DFT results

r2SCAN+rVV10 run on Au₆PtCoMn [No. 8] finished: density of states within about 0.2 eV of the Fermi level = 0.370 states/eV per atom, spin polarisation near the Fermi level = -25.59 %, largest spin moment on one atom = 4.336 μB
WC run on tetragonal perovskite NbKO₃ finished: calculated smallest direct gap = 2.450 eV
vdW-DF-cx run on W₆TaTi₂ [No. 12] finished: density of states within about 0.2 eV of the Fermi level = 0.831 states/eV per atom
r2SCAN-L run on fcc Ir [Fm-3m], +4.5% shear strain between [110] and [001] finished: calculated band gap = 0.00 eV; vs experiment: unstrained Ir (fcc, Fm-3m): band gap 0 eV (a metal, no gap)
WC run on GaFePdHf [No. 216] (remark: not the ground state; doubtful: the run may have ended in a false, metastable or unconverged electronic or spin state) finished: density of states within about 0.2 eV of the Fermi level = 1.033 states/eV per atom, mean Fermi velocity = 2.790 10⁵ m/s, spin polarisation near the Fermi level = -11.06 %, largest spin moment on one atom = 1.293 μB
PBEsol+D3(BJ)-ATM+SOC run on Sb2InSn [P4/mmm], -3% biaxial strain in the (001) plane, other dimensions held finished: mean in-plane stress, positive in tension = -6.716 GPa
PET-OMat-S (machine-learned potential) run on Hg₃ZnMg₂Sr₂Si₄ [No. 8], keeping the Sr₂Mg₂ZnCu₃Si₄ lattice finished: shear modulus (Hill average) = 37.46 GPa, Young's modulus (Hill average) = 100.5 GPa, Poisson's ratio (Hill average) = 0.341, longitudinal speed of sound in a polycrystal = 4.598 km/s, transverse speed of sound in a polycrystal = 2.257 km/s, elastic Debye temperature = 283.4 K
DFT (PBEsol) run on Ni₄Co₂Fe₃Mn₃ [No. 10], keeping the Mn₃Fe₃Pt₂Ni₄ lattice finished: net magnetic moment = 2.02 μB/atom
GAM run on Fe₃W₂P [No. 194] finished: calculated band gap = 0.00 eV
GW (G₀W₀@r2SCAN) run on RbBaCl3 [R-3] finished: calculated smallest direct gap = 8.103 eV
optB88-vdW run on La₂SbO₂ [No. 139], keeping the Y₂SbO₂ lattice finished: density of states within about 0.2 eV of the Fermi level = 0.166 states/eV per atom
DFT (r2SCAN) run on RbAlSe2O8 [P-3m1] (remark: doubtful) finished: hole mass (harmonic mean over directions) = 2.042 m_e
SCAN run on SnLa₂MgO₆ [No. 148] finished: calculated band gap = 4.97 eV
DFT (r2SCAN) run on Ga₂CuNiZn₄ [No. 123] finished: density = 7.826 g/cm³, mean distance to the nearest neighbour = 2.530 Å, lattice constant a = 4.674 Å, lattice constant c = 5.082 Å, mean distance from the Zn site to its 14 nearest neighbours = 2.827 Å
DFT (LDA) run on HfZrRu2N4 [P3m1] finished: density of states within about 0.2 eV of the Fermi level = 0.395 states/eV per atom
DFT (r2SCAN) run on Sc2In2N3F3 [C2] finished: median energy of the optical transitions = 6.013 eV